Formula & Space group & Method & Width of the hyperbolic region [eV] & Average interband ε₂ between 800 and 2500 nm \\
\hline
BaSn4Bi2 & C2/m & r2SCAN+rVV10 & 0.00 & 61 \\
MgHf2Pt3 & Imma & DFT (r2SCAN) & 0.00 & 39 \\
LaNi3 & R-3m & DFT (r2SCAN) & 0.00 & 27 \\
WNi2Zn & P4/mmm & DFT (r2SCAN) & 0.00 & 34 \\